Calculated properties

1. MoTa3W2 (Cmmm), (010) surface, 6.8 Å thick film: PET-OMAD-S (machine-learned potential) surface energy per unit area 3.02 J m-2
2. Au3RbSn (R3m): TM calculated bandgap energy 0.00 eV
3. HfZrCoAs, (100) film, about 10 Å thick (on the ordered crystal's own axes), with Bi for the outermost As: HSE06 calculated bandgap energy 0.00 eV
4. BaO32PbTa15 (R3): vdW-DF3-opt2 (remark: doubtful: the cell and its end members may not have kept one structure) mixing energy relative to Ba2Ta15O32 and Pb2Ta15O32 in the R-3 structure 0.939 meV atom⁻¹
5. Ag3BiSe4 (I-42m), Na substituting for Ag (site 1 of 2), 1 in 12: GGA-PBEsol D(E) averaged from about 0.4 eV below to about 0.4 eV above EF 0.579 states/eV per atom
6. Ni3Pd (P4/mmm), (110) surface, 3.6 Å thick film: mBEEF net magnetization 0.72 μ_B/atom
7. Ag4As2BaSb2Sr3 (Cm): r²SCAN heat of formation -0.90 eV/atom
8. Cr3N6W2Zr (P312): HSE06 (remark: doubtful) net magnetization 0.15 μ_B/atom
9. NiB (Cmcm), (001) surface, 10.4 Å film: GGA-PBEsol work function 5.33 eV
10. Ag8CuIn5 (P3m1), Pt substituting for Ag (site 2 of 8), 12.5% Pt: HSE06 D(E) averaged from about 0.4 eV below to about 0.4 eV above EF 0.277 states/eV per atom
11. Bi2FeHfO6 (P2_1/c), (010) surface, 6.0 Å thick film: HSE06 net magnetization 0.40 μ_B/atom
12. BeCdSe2 (Pna2_1), (100) surface, 10.1 Å thick film: PET-OMat-S (machine-learned potential) surface energy per unit area 0.29 J m-2
13. Ba2In2O5 (P4/mmm): BLYP (remark: doubtful) ⟨ε∞⟩ 5.117, n_avg (long-wavelength limit, mean over directions) 2.262
14. CaIr2SiGe (I4mm), (100) surface, 4.1 Å film: LDA work function 4.60 eV
15. Al2InP2Sb (I-4m2): PET-OMAD-S (machine-learned potential) heat of formation -0.26 eV/atom
16. Bi3Hf2Sb3 (Cm): PET-OMat-S (machine-learned potential) compression modulus 64 GPa